DFT results

formula, space group, method, result
Heusler Rh2NiSn, -, r²SCAN, DOS within ~0.4 eV of EF 0.922 states/eV per atom; maximum local spin moment 0.906 μB
YNi4Sb2, "P42/mnm, no. 136", GGA-PBEsol, DOS within ~0.4 eV of EF 0.764 states/eV per atom; isotropic shear modulus μ (Hill approximation) 51.83 GPa; isotropic Young's modulus in the Voigt–Reuss–Hill (VRH) scheme 138.3 GPa; second-order elastic constant C11 170.9 GPa; second-order elastic constant C12 111.9 GPa; second-order elastic constant C13 117.3 GPa